1. manganous sulfide (MnS) (R-3m, #166), +1.6% biaxial strain in the (0001) plane: RPBE largest spin moment on one atom 4.054 μB [lab value: unstrained MnS (α, Fm-3m): ordered moment = 5 μB (for Mn, low temperature, neutron diffraction)]